Calculated properties

At the ωB97X-D3(BJ) level, the transition state of the gas-phase protolysis Al(CH3CH(CH3)O)(CH3)2 + PH3 → Al(CH3)2(PH2) + CH3CH(CH3)OH (via the spin-singlet route) shows an absolute value of the imaginary frequency of 1206 cm-1 and a q$_{Hirshfeld}$ (first reactant fragment) of 0.00 e.
According to HSE06 ΔSCF on r²SCAN+rVV10 geometries, a C atom (bonded to 2 C and Si) of intact adsorbed SiPh(OMe)3 on dehydrated amorphous SiO$_2$ with strained, exposed Si sites and 1.4 free OH/nm² (surface concentration Γ = 0.69 nm⁻²) (remark: not checked against measurements; one small patch, and a learned potential made the glass; the surface is metastable, as it has a lower form; at best metastable, as a reacted form is lower) has a core-level C 1s binding-energy shift (relative to C bonded to 2 C and Si in gaseous SiPh(OMe)3) of 0.88 eV.
According to RPBE on rescaled rev-vdW-DF2 geometries, one Nb atom replacing one Si atom 0.4 Å under the Si-terminated (021) face of ZrSi$_2$ (c shortest, b longest axis, Nb relaxes away from the substitutional position) (remark: the same calculation in rev-vdW-DF2 missed its lab check on pure metals; metastable, as a structure with a displaced host atom lies lower) has an energy to replace one silicon atom with niobium using the elemental solids as reservoirs of 2.17 eV and a segregation energy E$_{seg}$ with respect to the same type of site at a depth of 5.3 Å (negative if this site is favoured) of -0.24 eV.
At the r²SCAN on HSE06 geometries level, a C–Mg defect pair (CO–MgHf) in polar orthorhombic hafnium dioxide [#29] (charge +1, spin 1/2, on the O site with 3 Hf at a mean 2.10 Å, about C1 symmetry, nucleus: O with 4 Hf at 2.09 to 2.29 Å, 2.59 Å from the atom with the most spin) (remark: the electron may be partly the host's own; in a test radical the isotropic part was over 25% off the all-electron value) shows an isotropic ¹⁷O HFCC of -11.4 MHz and an electron–nuclear dipolar coupling constant T for ¹⁷O (A∥ = A$_{iso}$ + 2T) of -3.54 MHz.
At the TASK on r²SCAN+rVV10 geometries level, 2H-WS2 (P63/mmc) with N on 1% of the S sites (3.7×10²⁰ cm⁻³) (bulk layered crystal, periodic array of neutral dopants, at the undoped r2SCAN+rVV10 lattice, no spin-orbit coupling) (remark: not checked against measurements) shows an unfolded spectral weight at the Fermi level of 55 %, a N band character at E$_F$ of 8.6 % and a replaced-atom character of the undoped band at the Fermi surface of 0.3 %.
According to DD-PBE0 on HSE06 geometries, a Ca–Ca defect pair (CaAl–CaAl) in aluminum nitride (charge +1, spin 3/2, about C1 symmetry, nucleus: Al with 4 N at 1.86 to 1.90 Å, 3.92 Å from the atom with the most spin) (remark: the ground state is unsure; the isotropic part lacks core polarization) has a ²⁷Al Fermi contact coupling A$_{iso}$ of -9.28 MHz and a b(²⁷Al) = (A$_∥$ − A$_{iso}$)/2 of 0.27 MHz.
At the harmonic transition-state theory on optB88-vdW//rev-vdW-DF2 level, the reaction Ir(MeCp)(chd)* → Ir(chd)* + (MeCp)* on Ir(111) precovered with 5.6 CO per nm² (1.61 nm² cell, chd: 1,3-cyclohexadiene) (remark: the same calculation in rev-vdW-DF2 missed its lab check on clean surfaces' barriers; any barrier to entering the layer is left out; DFT didn't follow the whole path) shows a log10 of the reactive sticking coefficient at 300 °C, neglecting site blocking by the layer of -1.8.
According to r2SCAN, the Ir_Cu + H_i defect complex in copper [#225] (108-site supercell, pair separation 1.74 Å, 4 common host neighbors, H coordinated by 5 Cu) has a change in total relaxation volume on association of the two defects of 0.4 Å³, a largest displacement among the host lattice atoms of 0.09 angstrom, a q$_{Bader}$(Ir) of -0.63 e, a shortest Ir-Cu interatomic distance of 2.55 angstrom, a distance of the iridium atom from its nominal lattice position of 0.03 angstrom and a q$_{Bader}$(H) of -0.20 e.
At the HSE06 on r²SCAN+rVV10 geometries level, an antiparallel two-layer stack with ZrSe$_2$ below, CdCl$_2$ above and atomic planes ordered AbC BaC from the bottom up (anion positions in capital letters, lowest plane first, strained to remove the lattice mismatch) (remark: not checked against measurements) shows a VB edge position at Γ relative to E$_{vac}$ on the upper side of -6.172 eV, a VBM weight on layer 1 from the bottom of 100 %, a VBM weight on layer 2 from the bottom of 0.00 %, an E$_{CBM}$(M) − E$_{vac}$ (top side) of -4.954 eV, a layer 1 character of the conduction-band minimum (bottom layer = 1) of 100 % and a layer 2 character of the conduction-band minimum (bottom layer = 1) of 0.00 %.
At the PBEsol on r²SCAN geometries level, Ag at the Al position (AgAl) in rhodium aluminide [#221] (remark: not checked against measurements) shows a solution energy of Ag relative to bulk Ag and bulk Al of 2.25 eV.
According to r²SCAN+rVV10, a short-circuited Ir(001)/PbTiO$_3$(001)/Ir(001) capacitor with a tetragonal P4mm film (16 cation planes thick, ending in TiO2 below and PbO above, fcc Ir strained to fit the film, abrupt single-domain model, at the top electrode) (remark: this method missed its lab check; carriers spilled into the film in r2SCAN+rVV10, so barriers and fields reflect a pinned band edge, not the interface; includes any change in the interface's bonding) has a change in the interfacial barrier E$_C$ − E$_F$ on ferroelectric switching (P away from minus toward the electrode) of -0.28 eV and a λ$_{eff}$ of -0.015 angstrom.
According to ωB97M-V//r²SCAN+rVV10, the reaction Si(SiH3)4(g) + H* → Si(SiH3)3* + SiH4(g) (exchange with a surface group; the two bonds swap partners) at a surface Ge atom next to Ge on hydrogen-passivated silicon (001) surface with 2×1 periodicity (surface cell area 2.36 nm²) (remark: not checked against measurements) has an energy change on going from the separated reactants to the separated products of -0.87 eV.